Computed values

- CrMoO4 in #109: r2SCAN+U modulus of the molybdenum nuclear quadrupole coupling e²Qq/h 2.78 MHz, highest nuclear quadrupole resonance frequency of molybdenum 0.816 MHz
- LiAgPbBr4 in #74: r2SCAN+rVV10 valence-band separation Ev1 − Ev2 0.09 eV
- MnZnGa2 in #123: DFT-r2SCAN reflectivity (450 nm) 64 %, reflectivity (550 nm) 62 %, reflectivity (633 nm) 65 %, reflectivity (650 nm) 65 %
- Ba7ZnBi2O2 in #139: r2SCAN+rVV10 mean Bader basin volume V_Bader of Ba 30.2 Å3, mean Bader basin volume V_Bader of Zn 48.4 Å3, mean Bader basin volume V_Bader of Bi 61.6 Å3, mean Bader basin volume V_Bader of O 16.6 Å3
- LaY3Mn4Si4 in #99: DFT-r2SCAN magnetic moment 0.00 Bohr magnetons per atom
- Ta6PtSb in #200: DFT-r2SCAN stiffness coefficient c11 393 GPa, stiffness coefficient c12 127 GPa, stiffness coefficient c44 51.9 GPa
- CsKTcI6 in #149: r2SCAN+rVV10 shifted to the HSE06 gap refractive index extrapolated to infinite wavelength 2.05, electronic contribution to the dielectric constant 4.19, refractive index at 589 nm 2.39, Δn (long-wavelength limit) 0.037, birefringence (λ = 589 nm) 0.188, threshold energy for direct absorption of 1 per micrometer 2.26 eV
- C5H5AuClOP in #43: r2SCAN+rVV10 distance between the nearest hydrogen and oxygen atoms 0.98 Å, distance between the nearest hydrogen and carbon atoms 1.08 Å, distance between the nearest carbon and oxygen atoms 1.34 Å, distance between the nearest carbon and phosphorus atoms 1.71 Å, distance between the nearest hydrogen and chlorine atoms 2.14 Å, distance between the nearest gold and phosphorus atoms 2.21 Å
- LiPbP in #166: r2SCAN+rVV10 valence-band separation Ev1 − Ev2 1.24 eV
- NbV6Mo5 in #65: DFT-r2SCAN mean Bader basin volume V_Bader of Nb 16.3 Å3, mean Bader basin volume V_Bader of V 11.1 Å3, mean Bader basin volume V_Bader of Mo 18.2 Å3
- Ag2Mg2F7 in #227: DFT-r2SCAN avg. spin mag. moment per Ag (own + induced) 0.50 μ_B
- Na6FeF8 in Immm: r2SCAN+U shifted to the HSE06 gap refractive index extrapolated to infinite wavelength 1.36, electronic contribution to the dielectric constant 1.86, refractive index at 589 nm 1.37, Abbe value 77, threshold energy for direct absorption of 1 per micrometer 7.46 eV, calculated optical absorption onset relative to Eg 3.85 eV
- Zr2GaSn in P21/m: DFT-r2SCAN bulk modulus B0 113 GPa
- BaAgZnIn2 in Imm2: DFT-r2SCAN imaginary part of the interband dielectric function at 3 eV 9.0, imaginary part of the interband dielectric function at 5 eV 5.1
- NiV2Se6 in #12: r2SCAN+rVV10 interband ε2 averaged over 800–2500 nm 13
- BaSrCaWO6 in #8: DFT-r2SCAN volumetric mass density 6.29 g/cm^3